First-principles data

Formula; Space group; System; Functional; Remark; Result
orthorhombic CsLiSO4; Pnma, #62; interstitial Li; r2SCAN with HSE06 band edges; "further charges may be stable; The perfect crystal gains by a distortion that a defect or a carrier set off in another calculation, so it is probably unstable at 0 K, and these numbers are for the undistorted form"; "number of unpaired electrons per defect of charge +1 0.00; number of unpaired electrons per defect of charge 0 1"
tetragonal Th2AlH4 (thorium aluminum hydride); I4/mcm, #140; (110) facet, outermost layer Th2H4, subsurface 2 H; r2SCAN meta-GGA; -; WF 2.79 eV
CdCN2; R-3m; Y on Cd's site, in equilibrium with the phases into which the crystal would decompose; r2SCAN with HSE06 band edges; -; formation energy (EF = Eg/2) 0.30 eV
rhombohedral Y3AlO6 (yttrium aluminum oxide); R-3, #148; (11-20) facet, outermost layer a half-occupied layer of O, subsurface O and 2 Y, from the bulk band edges; r2SCAN meta-GGA; -; valence band maximum below the vacuum level 5.54 eV
tetragonal ScFeC2 (scandium iron carbide); P4/nmm, #129; (001) facet, outermost layer ScC, subsurface C; r2SCAN meta-GGA; -; WF 3.78 eV
orthorhombic BaAl4S7 (barium aluminum sulfide); Pmn21, #31; Al vacancy, Wyckoff position 4b at (0.25, 0.18, 0.42); r2SCAN with HSE06 band edges; -; "number of unpaired electrons per defect of charge +3 0.00; number of unpaired electrons per defect of charge +2 1; number of unpaired electrons per defect of charge +1 0.00; number of unpaired electrons per defect of charge -1 0.00; number of unpaired electrons per defect of charge -3 0.00"
trigonal CaMg2N2 (calcium magnesium nitride); P-3m1, #164; (10-12) facet, outermost layer a half-occupied layer of Ca, subsurface Mg, from the bulk band edges; HSE06 hybrid DFT; -; valence band maximum below the vacuum level 2.97 eV
layered hexagonal MgMoN2; -; Mg-on-Mo antisite; r2SCAN with HSE06 band edges; -; "number of unpaired electrons per defect of charge -1 1; number of unpaired electrons per defect of charge -2 0.00"
4H-SiC; -; complex formed by Si-site Ti and interstitial C; HSE06 hybrid DFT; shallow levels aren't counted; "highest charge state in which the defect is stable 2 e; min. stable charge state -2 e"
NaZn13-type LaCu13; -; (111) facet, outermost layer a half-occupied layer of La, subsurface 3 Cu; r2SCAN meta-GGA; -; WF 3.77 eV
monoclinic Sr2InNbO6 (strontium indium niobium oxide); P21/c, #14; (001) facet, outermost layer O, subsurface 2 Sr, from the bulk band edges; r2SCAN meta-GGA; -; conduction band minimum below the vacuum level 0.29 eV
triclinic ordered W0.5Mo0.5O2; P-1, #2; (01-1) facet, outermost layer 2 O, subsurface WMo; r2SCAN meta-GGA; -; atom-projected moment m of the Mo atoms closest to the surface 0.44 μB
orthorhombic V-Pd compound VPd2; Immm, #71; (001) facet, outermost layer Pd, subsurface V; r2SCAN meta-GGA; -; mean in-plane tensile surface stress 2.6 N/m
cubic CuNbF6 (copper niobium fluoride); Fm-3m, #225; (111) facet, outermost layer a half-occupied layer of Cu, subsurface 3 F, from the bulk band edges; HSE06 hybrid DFT; -; valence band maximum below the vacuum level 5.93 eV
CdP2; I4122; S on P's site; r2SCAN with HSE06 band edges; -; "donor level (1+/0) above Ev 1.35 eV; donor ionization energy (1+/0) 0.02 eV"
β-KBiS2; -; Bi-on-S antisite; r2SCAN+rVV10 with HSE06 band edges; further charges may be stable; emission linewidth at 300 K for electron capture by the 0 charge state 0.37 eV